DFT results

crystal & space group & method & bulk modulus B [GPa] \\
\hline
tetragonal Sc$_2$TiZnN & P4/mmm & PET-OMat-S (machine-learned potential) & 118 \\